Li5F3Cl2 in R-3m, at 6 GPa by rev-vdW-DF2 → harmonic mean of the directional hole effective masses 0.800 m₀
tetragonal Hf2SrBaO6 in P4/mmm, sheared by +2.25% between the [001] and [110] axes by DFT (r2SCAN) (remark: doubtful) → harmonic mean of the directional hole effective masses 1.258 m₀
trigonal kalsilite (AlKSiO4), under biaxial strain of -2% in the (0001) plane by GLLB-SC (remark: doubtful) → harmonic mean of the directional hole effective masses 2.291 m₀
Ge5SiN8 in I-4 by DFT (LDA) (remark: doubtful) → harmonic mean of the directional hole effective masses 1.442 m₀